Simulation summary

Formula & Space group & System & Theory & Result \\
\hline
Sc3YAlN5 & R3m & - & PBE & arithmetic mean of the Voigt and Reuss shear moduli 128.3 GPa; Young's modulus E in the Hill approximation 315.1 GPa; C11 369.7 GPa; C12 118.0 GPa; C13 86.76 GPa; C33 417.2 GPa \\
TiMoN2 & P-3m1 & (0001) in-plane biaxial strain of +1.5%, no out-of-plane cell relaxation & PBE & average v_F 3.195 10⁵ m/s; E_strain 9.322 meV per atom; average in-plane normal stress (+ tensile, − compressive) 9.667 GPa \\